antipolar o-HfO2 (001) film (Pbca, freestanding, 6 cation layers thick), hkl for a 10.0 × 5.2 × 5.0 Å cell, ε_biax = +1.5%, bare by r²SCAN on r²SCAN+rVV10 geometries (remark: not checked against measurements; it may have no barrier to the lower form; only metastable) => surface energy (mean of both faces, relative to the equally strained crystal) 1.94 J/m², energy relative to the bulk monoclinic (P21/c) phase without strain 603.3 meV per cation, magnitude of the difference between its faces' vacuum levels 0.00 eV
single Ar atom inserted into amorphous Ti37Al27C36, in one cell, at the most stable site, with nearby atoms Al 2.72, Ti 2.78, Ti 2.90, C 2.94, Al 3.07, C 3.08, C 3.08, Ti 3.22, Ti 3.55 Å away, without zero-point energy by r2SCAN (remark: not checked against measurements; a site's energy may be too low, if the glass itself settled; a most stable site has a host atom moved to another place, and a lower one may have been missed; a learned potential made the glass) => solution energy at the most stable site (per atom, from Ar gas) 3.74 eV
third intermediate in the aqueous cleavage of the Si-O bond of Si(OSiH3)F2-OSiH3 (a cluster model of SiO2) by F⁻, 2 further explicit waters, etchant at 1 mol/L, associative path; at this point: adduct by B3LYP-D4/C-PCM => Si-O distance (bond to the leaving group) 1.966 Å
MgZnO2 (Pmc21) with F on 6.25% of the O sites (2.6×10²¹ cm⁻³), ordered alloy, periodic array of neutral dopants, site beside 2 Mg and 2 Zn, at the undoped r2SCAN lattice, site symmetry m by r2SCAN (remark: not checked against measurements; another form is close in energy, and other methods may prefer it) => lattice strain along a if the cell were freed 0.540 %, lattice strain along b if the cell were freed 0.704 %, lattice strain along c if the cell were freed 0.807 %, linear lattice strain per dopant density 2.58 Å³, calculated change in the band gap from the dopants' lattice strain alone -0.069 eV
clean (0001)-oriented surface of La2O3 in the hexagonal phase, reaction La* + WCl6(g) → [1 W in La's place, with 3 Cl adsorbed]* + LaCl3(g) at a top La atom (originally bonded to 6 O), surface unit cell of 1.20 nm² by r²SCAN+rVV10 (remark: not checked against measurements) => reaction energy of the conversion -6.02 eV
reaction H2* → 2 H* on N-precovered (9.6 nm⁻²), Si-terminated tetragonal WSi2(112), 1.24 nm² surface supercell by rev-vdW-DF2 (remark: this method missed its lab check on clean surfaces' barriers; the surface itself rearranges; the layer rearranges into a lower form than its reference; the layer has a lower arrangement that the search missed; counts from the reactant's rearranged layer; the top may be too high, as its layer is in a higher form than the reactant's; may include a further rebuilding of the surface) => activation barrier from the adsorbed reactant 1.22 eV
a-Al2O3/β-Ga2O3(-201), O atom (bonded to 3 Al at 1.78 to 1.93 Å; 2.3 Å from the defect's centre; 4.3 Å into the amorphous Al2O3 from the interface) at an O vacancy (charge 0; 2.6 Å into the amorphous Al2O3 from the interface) in a stack by HSE06 ΔSCF (remark: atoms' shifts narrowly missed their lab check; one small model of the interface; the glass has partly ordered; includes this model's interface dipole) => core-level O 1s binding-energy shift (relative to the mean line inside the β-Ga2O3 without the defect) -0.57 eV
4H-SiC, (C_Si + B_Si) complex, 4H polytype, charge +1, on the Si site with 4 C at 1.88 to 1.89 Å, atom: C with 4 C at 1.50 to 1.86 Å, part of the defect by HSE06 ΔSCF on r²SCAN geometries (remark: such values missed their lab check) => core-level C 1s binding-energy shift (relative to the mean over C's sites in the perfect crystal) 4.17 eV